Simulation summary

adsorbate-free Cu$_2$O(111), ordered monolayer of the phosphonic acid C6H6F9O3P (R-PO(OH)2 → RPO3H* + H*, R = 1H,1H,2H,2H-perfluorohexyl, H* on a surface anion), molecular coverage 2.15 nm⁻², 2 per periodic cell
functional: rev-vdW-DF2
remark: this kind of calculation missed its lab check; such tilts were far too large; a non-stoichiometric surface may be more stable; a proton has passed between the heads, so the equation gives their average form; includes a rearrangement of the surface
mean tilt of the tails from the surface normal: 71 degrees

Si(111) with every atop Si site capped by one H atom, ordered monolayer of the alkene C12H7F17 (Si-H* + R-CH=CH2 → Si-CH2CH2R*, R = 1H,1H,2H,2H-perfluorodecyl), molecular coverage 3.13 nm⁻², 2 per periodic cell
functional: rev-vdW-DF2
remark: this kind of calculation missed its lab check; such tilts were far too large
mean tilt of the tails from the surface normal: 38 degrees

bare Cu(100), ordered monolayer of the thiol C8H18S (R-SH → RS* + ½ H2, R = octyl), 4.51 molecules per nm², 2 per cell
functional: rev-vdW-DF2
remark: this kind of calculation missed its lab check; without the metal adatoms that real thiolates bind; such tilts were far too large
mean tilt of the tails from the surface normal: 38 degrees

bare monoclinic HfO$_2$($\bar{1}$11) substrate, ordered monolayer of the phosphonic acid C12H11O3P (R-PO(OH)2 → RPO3H* + H*, R = biphenyl-4-yl, H* on a surface anion), molecular coverage 4.58 nm⁻², 2 per periodic cell
functional: rev-vdW-DF2
remark: this kind of calculation missed its lab check; such tilts were far too large; a proton has passed between the heads, so the equation gives their average form
mean tilt of the tails from the surface normal: 23.5 degrees

bare α-Al2O3(0001), ordered monolayer of the carboxylic acid C13H23F3O2 (R-COOH → RCOO* + H*, R = 12,12,12-trifluorododecyl, H* on a surface anion), 3.41 molecules per nm², 2 per cell
functional: rev-vdW-DF2
remark: this kind of calculation missed its lab check; such tilts were far too large
mean tilt of the tails from the surface normal: 52 degrees

adsorbate-free TiN(100), ordered monolayer of the thiol C8H18S (R-SH → RS* + ½ H2, R = octyl), molecular coverage 4.48 nm⁻², 2 per periodic cell
functional: rev-vdW-DF2
remark: this kind of calculation missed its lab check; such tilts were far too large
mean tilt of the tails from the surface normal: 40.5 degrees